{"compound": "clean Ge(001)-2×1", "system": "reaction PH3(g) → PH2* + H* (dissociative adsorption; PH2 goes to the B atom and H to the Ge atom) at the two atoms of one dimer (bare Ge and bare B), 2.56 nm² cell", "method": "r2SCAN+rVV10", "r(P-B), bond formed, in the product geometry [Å]": 1.96, "r(H-Ge), bond formed, in the product geometry [Å]": 1.54}